Computed values

According to PBEsol+D3(BJ), triclinic AgGaCl3Br in P1 (remark: doubtful) has a hole effective mass mh* harmonically averaged over directions of 2.924 m_0. According to r2SCAN, orthorhombic Ca2CdPBi in Cmc21 has a hole effective mass mh* harmonically averaged over directions of 0.149 m_0. According to r2SCAN, rhombohedral Mg3Al2S5Se in R3 has a hole effective mass mh* harmonically averaged over directions of 1.955 m_0. At the SCAN level, rhombohedral LaLuO3 in R-3c shows a hole effective mass mh* harmonically averaged over directions of 0.946 m_0. At the PBEsol level, monoclinic AgAlGeS4 in C2 (remark: doubtful) shows a hole effective mass mh* harmonically averaged over directions of 1.890 m_0. At the PBEsol level, monoclinic K2FeO2F4 in C2/m (remark: doubtful: two programs disagree under PBEsol) shows a hole effective mass mh* harmonically averaged over directions of 6.280 m_0. According to r2SCAN, monoclinic Ca5MgTe5S in Cm ((100) in-plane biaxial strain of -1.5%) has a hole effective mass mh* harmonically averaged over directions of 0.416 m_0, a strain energy Es of 3.590 meV atom⁻¹ and a mean in-plane stress σ∥ (positive = tensile) of -1.262 GPa. According to GLLB-SC, orthorhombic GaAl3P4 in Amm2 has a hole effective mass mh* harmonically averaged over directions of 0.345 m_0. At the r2SCAN level, cubic double perovskite Sr2AlNbO6 (ε_[111] = +3.6%, uniaxial) (remark: doubtful: the result may have an error that comes from the set-up or the analysis) shows a hole effective mass mh* harmonically averaged over directions of 1.209 m_0. According to r2SCAN, cubic Bi2Ge2O7 in Fd-3m (uniaxial strain ∥ [001]: +2.4%, transverse dimensions constant) has a hole effective mass mh* harmonically averaged over directions of 2.591 m_0, a strain energy Es of 6.226 meV atom⁻¹ and an axial stress under uniaxial loading (tensile positive) of 7.264 GPa. According to PBEsol+D4, monoclinic Mg4ZnSeTe4 in Cm ((001) in-plane biaxial strain of +0.75%) (remark: doubtful) has a hole effective mass mh* harmonically averaged over directions of 0.402 m_0. According to LDA, monoclinic C6H6INO in P21 (at a pressure of 1.5 GPa) has a hole effective mass mh* harmonically averaged over directions of 1.351 m_0. According to r2SCAN, orthorhombic Sn2MgO3 in Pmn21 has a hole effective mass mh* harmonically averaged over directions of 0.557 m_0 and a 50th-percentile optical transition energy of 4.331 eV. At the r2SCAN+D3(BJ) level, monoclinic In2Se5 in Cc (uniaxial strain ∥ [100]: -3%, transverse dimensions constant) shows a hole effective mass mh* harmonically averaged over directions of 1.090 m_0, a strain energy Es of 4.740 meV atom⁻¹ and an axial stress under uniaxial loading (tensile positive) of -1.824 GPa. According to r2SCAN+D3(BJ)-ATM, triclinic C4H8N2O2Se in P-1 ((010) in-plane biaxial strain of -0.5%) (remark: doubtful) has a hole effective mass mh* harmonically averaged over directions of 3.536 m_0. According to r2SCAN, orthorhombic SrZrO3 in Cmcm (at a pressure of 5 GPa) (remark: doubtful) has a hole effective mass mh* harmonically averaged over directions of 1.824 m_0. According to r2SCAN, ferroelectric orthorhombic ZrO2 ((010) in-plane biaxial strain of -1.5%) has a hole effective mass mh* harmonically averaged over directions of 1.869 m_0, a strain energy Es of 6.780 meV atom⁻¹ and a mean in-plane stress σ∥ (positive = tensile) of -6.096 GPa. At the r2SCAN level, monoclinic Ga5InN6 in P2/m (lattice parameters set to Sc5InN6 values) (remark: doubtful: a control may not isolate what it is meant to, or may not be quite as described) shows a hole effective mass mh* harmonically averaged over directions of 0.746 m_0. At the GAM level, delafossite AgInO2 in R-3m ((11-20) in-plane biaxial strain of -2%) (remark: doubtful) shows a hole effective mass mh* harmonically averaged over directions of 1.590 m_0. According to LDA, NaAuSe in Cmcm (remark: doubtful: it relaxed to a cell whose proportions differ from the given one's by over 8%) has a hole effective mass mh* harmonically averaged over directions of 0.527 m_0. At the vdW-DF2 level, Cd6SSeTe4 in Cm shows a hole effective mass mh* harmonically averaged over directions of 0.285 m_0, a G_VRH of 7.86 GPa, a VRH Young's modulus of 20.79 GPa, a Poisson's ratio (Hill) of 0.323 and a longitudinal sound speed in the polycrystalline material of 2.490 km s⁻¹. At the rVV10 level, triclinic C20Br14N4 in P-1 (at a pressure of 3 GPa) (remark: doubtful) shows a hole effective mass mh* harmonically averaged over directions of 1.794 m_0. At the SCAN level, tetragonal MgLi2SiS4 in I-42m shows a hole effective mass mh* harmonically averaged over directions of 1.440 m_0. According to r2SCAN, orthorhombic BaGa2O4 in Pnma (remark: doubtful) has a hole effective mass mh* harmonically averaged over directions of 1.426 m_0.